Computed values

| Formula | Space group | System | Theory | Work function [eV] |
|---|---|---|---|---|
| ScCu4Al | Cmmm | (201) surface | r²SCAN | 4.26 |